DFT results

In2AuCoSb2, thin film exposing the (11-20) face, about 9 Å thick, orientation given in the ordered crystal's axes, with silver in place of the outermost indium by r²SCAN → mean density of states in a window of roughly ±0.2 eV centred on EF 0.501 states/eV per atom, spin polarization P close to the Fermi level 0.89 %, largest atomic spin magnetic moment 1.779 Bohr magnetons
ZrPdNiSn (space group F-43m) by vdW-DF3-opt2 → mean density of states in a window of roughly ±0.2 eV centred on EF 0.521 states/eV per atom, mean Fermi speed 4.132 10⁵ m/s
MgZr4Cu (space group P4/mmm) by HISS → mean density of states in a window of roughly ±0.2 eV centred on EF 0.560 states/eV per atom
Ba2Pt6GeAs (space group R-3m), (11-20) slab, 13.4 Å thick film by r²SCAN → mean density of states in a window of roughly ±0.2 eV centred on EF 0.319 states/eV per atom
Sc4CoPd2Zn (space group R-3m) by r²SCAN+rVV10 → mean density of states in a window of roughly ±0.2 eV centred on EF 0.565 states/eV per atom
Pt3Pd2 (space group I4/mmm), (110) slab, 7.8 Å thick film by HSEsol → mean density of states in a window of roughly ±0.2 eV centred on EF 0.962 states/eV per atom
Sr2Ca2Zn3 (space group R-3m) by HSE12 → mean density of states in a window of roughly ±0.2 eV centred on EF 0.492 states/eV per atom
LaPdAuAg (space group R3m), (11-20) surface, 4.6 Å film by HSE06 → mean density of states in a window of roughly ±0.2 eV centred on EF 0.373 states/eV per atom